Computed values

VPd3, (111) surface slab, thickness ≈ 11 Å | DFT (r2SCAN) (remark: doubtful) | work function: 4.6 eV
PtSiS [Pca21] | DFT (r2SCAN) | formation energy: -0.8 eV/atom
CsBF4 [Pnma], (010) surface, 8.7 Å film | r2SCAN+D3(BJ)-ATM+SOC (remark: doubtful: it includes the strain energy of another functional's geometry) | surface energy: 0.2 J/m2
Ag3PSe4 [Pmn2_1], (100) surface plane, thickness t = 7.8 Å | HLE17 | ionization energy: 6.8 eV
Ni5Si, (010) film, about 11 Å thick, with Cu for the outermost Ni | DFT (r2SCAN) | density of states within about 0.2 eV of the Fermi level: 0.831 states/eV per atom
Au3Ag5In4 [P3m1], neutral Au_Ag center (next to 6 Ag and 6 In), 48-atom simulation cell | DFT (r2SCAN) | density of states within about 0.4 eV of the Fermi level: 0.284 states/eV per atom
Y3As2Bi [P-3m1] | SevenNet-0 (machine-learned potential) | lowest optical phonon at the zone centre (negative if imaginary): 67.47 cm⁻¹
MgTiZn [P4/nmm], Cu_Mg center, 1/8 substitution | hybrid DFT (HSE06) | substitution energy: -0.1 eV